Simulation summary

[DFT-r2SCAN] CaGa2S3Se (P1): lowest optical phonon at the zone centre (negative if imaginary) = 86.12 cm⁻¹, mean electronic relative permittivity = 5.074, long-wavelength refractive index (mean over directions) = 2.253